Simulation summary

formula  symmetry  system  method  result
zinc beryllium selenide ZnBe3Se4  Pmn2_1, #31  (010) face  r²SCAN+rVV10  surface formation energy 0.60 J/m2
palladium gold arsenide Pd2AuAs6  Pca2_1, #29  -  r²SCAN  bulk modulus K 115 GPa
cobalt tantalum germanide Co2TaGe  I4/mmm, #139  -  r²SCAN  total magnetic moment per atom 0.00 μB/atom
KNa7Ba4Mg4(PO4)8  P1, #1  -  r²SCAN  Young's modulus of elasticity 129 GPa